We ran RPBE on rescaled r2SCAN geometries on the interstitial-interstitial H–N complex in aluminum (Fm-3m) (supercell of 108 sites, pair distance 2.70 Å, 1 shared host neighbour, H with 4 and N with 4 neighbouring Al) (remark: not checked against measurements; takes r2SCAN's k-mesh correction, which is too large for this functional) and found that its E_bind (> 0 attractive, < 0 repulsive) is 0.100 eV.

We ran rev-vdW-DF2 on an ordered monolayer of the thiol C8H18S (R-SH → RS* + H*, R = octyl, H* on a surface anion) on clean monoclinic HfO₂(001) (packing density 2.53 molecules/nm², 2 per supercell) (remark: this kind of calculation missed its lab check; such tilts were far too large; includes a rearrangement of the surface) and found that its mean polar angle of the tail axes w.r.t. the surface normal is 65.5 degrees.

When the reaction [C6H5S]* + Mo(CO)6 → [C6H5S]Mo(CO)5* + CO at a full inhibitor layer of benzenethiol (bound by PhSH + NH2* → C6H5S* + NH3; 3.4 per nm²), less one molecule per cell, on amorphous Si₃N₄ surface with 4.3 NH₂ nm⁻² and 4.3 NH nm⁻² (lateral cell area 1.16 nm², under 10 Pa of gas) is calculated with transition-state theory on ωB97M-V//r2SCAN+rVV10 (remark: not checked against measurements; from a constrained structure, not a true saddle; its edge-sharing tetrahedra may be unusually reactive; one patch of a glass that a learned potential made; the slab has a lower form; with estimated vibrations), the log₁₀ of the net reaction rate per surface site (s⁻¹) at 150 °C, side reactions ignored is -22.2, the log₁₀ of the net reaction rate per surface site (s⁻¹) at 250 °C, side reactions ignored is -18.1 and the log₁₀ of the net reaction rate per surface site (s⁻¹) at 350 °C, side reactions ignored is -15.3.

We ran PBE0-D3(BJ)//ωB97X-D3(BJ) on the gas-phase ion-pair formation e⁻ + CaO → Ca⁺ + O⁻ + e⁻ (remark: not checked against measurements) and found that its thermochemical threshold at 0 K is 8.72 eV.

When a substitutional boron impurity at the carbon site in 4H-silicon carbide (4H, C(k) site, q = -1, defect concentration 1×10²⁰ cm⁻³, free-carrier scattering neglected) is calculated with r2SCAN + T-matrix and Boltzmann transport (remark: this method missed its lab check on dopants that give free carriers; the defect's scattering is probably a little low; the change in the bonds probably reaches beyond the atoms calculated), the κ_lat perpendicular to c at 300 K is 424 W/m·K and the phonon thermal conductivity parallel to the c-axis at T = 300 K is 345 W/m·K.

We ran HSE on a substitutional antimony impurity at the zirconium site in monoclinic zirconia (charge 0, spin 1/2, about C1 symmetry, nucleus: Zr with 7 O at 2.05 to 2.28 Å, 3.89 Å from the atom with the most spin) (remark: this charge is never the stable one; the isotropic part is numerically unsure by about 3 MHz; the isotropic part lacks core polarization) and found that its ⁹¹Zr isotropic hyperfine coupling constant is -5.83 MHz.

We ran ωB97M-V/C-PCM//B3LYP-D4 on In(OH)₂(H₂O)–NHIn(OH)₂(H₂O) + H₃O⁺(aq) (In–N acid hydrolysis, InN cluster model) (extra explicit H2O: 3, etchant: 1 mol/L, reaction type: hydrolysis) (remark: this method missed its lab check; includes the metal's uptake of water; the metal may hold too few waters; forms with a further bridge, which can be much lower, were left out) and found that its ΔGRC relative to isolated reactants (T = 25 °C) is -93.8 kJ/mol, its Gibbs energy of the transition state relative to the separated reactants (In-N breaks and 2 H transfers, 25 °C) is -9.3 kJ/mol and its G(product complex) − G(separated reactants) at 25 °C is -73.4 kJ/mol.

We ran r²SCAN on the Σ21 (111) twist grain boundary in fluorite NiSi2 and found that its smallest distance between two Ni atoms is 3.48 Å, its shortest nickel-silicon distance is 2.20 Å and its smallest distance between two Si atoms is 2.30 Å.